DFT results

| Crystal | Space group | System | Theory | Remark | Result |
|---|---|---|---|---|---|
| C15 TiCo2 | Fd-3m, No. 227 | Na incorporated on the Ti sublattice (Na_Ti), 1 in 8 | HSE06 | - | density of states within about 0.4 eV of the Fermi energy 0.797 states/eV per atom |
| In3Sn3Se8 | R-3m | Cl substituting for Se (next to 1 In and 3 Sn), 1 in 16 | HSE06 | - | density of states within about 0.4 eV of the Fermi energy 0.223 states/eV per atom |
| TiMo3S5Se3 | Cm, No. 8 | - | HSE06+D3(BJ) | - | density of states within about 0.4 eV of the Fermi energy 0.178 states/eV per atom |
| Ba2RuFeO6 | Fm-3m, No. 225 | - | PBEsol | not the ground state; doubtful | density of states within about 0.4 eV of the Fermi energy 0.561 states/eV per atom; spin polarization near EF 43.33 % |
| MnFe2Si | Fm-3m | - | PBEsol | - | density of states within about 0.4 eV of the Fermi energy 0.822 states/eV per atom; maximum site-projected spin moment 2.430 Bohr magnetons |
| ScNbSi | I4/mmm, No. 139 | neutral vacant Nb site (Vac_Nb), 30-atom cell | r2SCAN+rVV10 | - | density of states within about 0.4 eV of the Fermi energy 0.812 states/eV per atom |
| LuAlLa6O2 | Pmma | - | r²SCAN | - | density of states within about 0.4 eV of the Fermi energy 0.828 states/eV per atom |
| Co5Ni4 | I4/mmm | - | PBEsol | - | density of states within about 0.4 eV of the Fermi energy 1.101 states/eV per atom; spin polarization near EF -59.44 %; maximum site-projected spin moment 1.675 Bohr magnetons |